Computed values

We ran r2SCAN+rVV10 on Bi4GeTe6S [P-3m1] and found that its me* in the ab plane is 0.31 m₀ and its electron m* (∥ c) is 4.3 m₀. When Rb2CrBrCl3 [Aea2] is calculated with r2SCAN+U+rVV10, the conduction-band density-of-states effective mass is 4.7 m₀, the effective density of states for electrons at T = 300 K is 2.6e+20 cm^-3, the CB1–CB2 separation within the CBM spin channel is 0.00 eV, the exchange splitting between the conduction band minima of the two spin channels is 1.88 eV, the hole effective mass is 1.5 m₀ and the hole DOS mass mdh is 4.8 m₀. When Sr6Sc2Al4O15 [C2] is calculated with DFT-HSE06, the theoretical minimum direct energy gap is 5.82 eV and the theoretical Eg (with SOC) is 5.78 eV. We ran r2SCAN+rVV10 on CrTeBr [P3m1] and found that its shear modulus G is 15.3 GPa, its elastic modulus (E) is 38.4 GPa, its transverse contraction ratio is 0.26, its crystallographic density Dx is 5.40 g/cm^3, its bulk modulus (K) is 22.2 GPa and its AU is 3.7. When Th6CoTl2 [P-62m] is calculated with DFT-r2SCAN, the E_form is -0.17 eV per atom. When CsRbSnS3 [C2/m] is calculated with r2SCAN+rVV10, the conduction-band density-of-states effective mass is 0.56 m₀, the effective density of states for electrons at T = 300 K is 1.1e+19 cm^-3, the splitting between the lowest and second-lowest conduction bands is 0.15 eV, the hole effective mass is 2.6 m₀, the hole DOS mass mdh is 4.0 m₀ and the effective DOS Nv (T = 300 K) is 2e+20 cm^-3. We ran r2SCAN+U on CrP4O11 [P21/c] and found that its electron mass parallel to the b-axis is 9.0 m₀ and its electron effective mass along a direction 2° from [100] is 14 m₀. We ran DFT-r2SCAN on Zr2Fe3Al [P63/mmc] and found that its average partial charge on zirconium by Bader partitioning is 1.26 e, its average partial charge on iron by Bader partitioning is -0.99 e and its average partial charge on aluminum by Bader partitioning is 0.46 e.